At the HSE06 level, cubic pyrochlore Ca₂Ta₂O₇ shows a theoretical band-gap energy of 3.79 eV.